With DFT (r2SCAN), we obtain for TiNbSi (space group #139) (same cell size and shape as ZrTiSi) (remark: without LO-TO splitting) a highest phonon wavenumber at q = 0 (without LO–TO splitting) of 345 cm-1.

Calculations on WSe3 (space group Im-3) (-2% biaxial strain in the (001) plane) with DFT-PBEsol (remark: without LO-TO splitting) yield a highest phonon wavenumber at q = 0 (without LO–TO splitting) of 289 cm-1.

With DFT (r2SCAN), we obtain for Ga2Ti6C (space group #123) ([001] axis strained uniaxially by -1%) (remark: without LO-TO splitting) a highest phonon wavenumber at q = 0 (without LO–TO splitting) of 696 cm-1.

Calculations on ordered MgS0.8Se0.2 (space group #139) with PET-OMAD-S (machine-learned potential) (remark: without LO-TO splitting) yield a highest phonon wavenumber at q = 0 (without LO–TO splitting) of 338 cm-1.

Calculations on BiCa4Te2Br (space group #139) with MACE-MPA-0 (machine-learned potential) (remark: without LO-TO splitting) yield a highest phonon wavenumber at q = 0 (without LO–TO splitting) of 167 cm-1.

With r²SCAN+D3(BJ)-ATM, we obtain for ordered ZnTe0.75Se0.25 (space group #38) (remark: without LO-TO splitting) a highest phonon wavenumber at q = 0 (without LO–TO splitting) of 207 cm-1.

Calculations on Zr2N (space group #141) (+4.5% isotropic strain within the (001) plane) with hybrid DFT (HSE06) (remark: without LO-TO splitting) yield a highest phonon wavenumber at q = 0 (without LO–TO splitting) of 561 cm-1.

Calculations on HfBi2 (space group P4/nmm) with SevenNet-l3i5 (machine-learned potential) (remark: without LO-TO splitting) yield a highest phonon wavenumber at q = 0 (without LO–TO splitting) of 103 cm-1.

Calculations on AlB2-type VB2 ([0001] axis strained uniaxially by +3%) with MACE-MPA-0 (machine-learned potential) (remark: without LO-TO splitting) yield a highest phonon wavenumber at q = 0 (without LO–TO splitting) of 910 cm-1.

With DFT-PBEsol, we obtain for matlockite-type BaFCl (space group P4/nmm) (+3.6% shear strain between [001] and [110]) (remark: without LO-TO splitting) a highest phonon wavenumber at q = 0 (without LO–TO splitting) of 283 cm-1.

Calculations on SnPd2Au (space group #123) with PET-OMat-S (machine-learned potential) (remark: without LO-TO splitting) yield a highest phonon wavenumber at q = 0 (without LO–TO splitting) of 158 cm-1.

With DFT (r2SCAN), we obtain for ordered Cs1.5Rb0.5AuAs (space group #6) (remark: without LO-TO splitting) a highest phonon wavenumber at q = 0 (without LO–TO splitting) of 202 cm-1.

With DFT (r2SCAN), we obtain for RuTiTe (space group #216) (remark: without LO-TO splitting) a highest phonon wavenumber at q = 0 (without LO–TO splitting) of 232 cm-1.

Calculations on WVNbZr (space group #216) with DFT-PBEsol (remark: without LO-TO splitting) yield a highest phonon wavenumber at q = 0 (without LO–TO splitting) of 222 cm-1.

Calculations on AlHgAgTe3 (space group #8) with DFT-PBEsol (remark: without LO-TO splitting) yield a highest phonon wavenumber at q = 0 (without LO–TO splitting) of 318 cm-1.

Calculations on NiRhSrBaO6 (space group #216) with DFT-PBEsol (remark: doubtful; without LO-TO splitting) yield a highest phonon wavenumber at q = 0 (without LO–TO splitting) of 543 cm-1.